First-principles data

| Compound | Space group | System | Method | Result |
|---|---|---|---|---|
| SrZn2As2(11-20) surface | P-3m1 | 4.3 Å slab | DFT-PBE | mean nearest-neighbour distance 2.598 Å; slab thickness d between the centres of the outermost atoms 2.375 Å; shortest nearest-neighbor distance 2.468 Å |
| ScGaN2(11-20) surface | P3m1 | 8.5 Å slab | DFT-PBE | mean nearest-neighbour distance 1.962 Å; slab thickness d between the centres of the outermost atoms 6.964 Å; shortest nearest-neighbor distance 1.872 Å |
| NbN | - | (11-20) thin film, thickness ≈ 9 Å, In substituted for the outermost Nb | DFT-PBE | mean nearest-neighbour distance 2.144 Å; thickness between the outermost atoms 8.761 Å; substituent–host NN distance in the slab 2.360 Å |
| TaTiC2(110) surface | P4/mmm | 8.8 Å slab | DFT-PBEsol | mean nearest-neighbour distance 2.117 Å; slab thickness d between the centres of the outermost atoms 6.667 Å; shortest nearest-neighbor distance 2.045 Å |